{"compound": "Sc2O2(SO4)", "space_group": "C222", "method": "PBE0", "magnetic moment per atom [μB per atom]": 0.00}
{"compound": "monoclinic La2NiTiO6", "space_group": "P21/m", "method": "GGA-PBE", "mean atomic volume [Å³ per atom]": 12.4}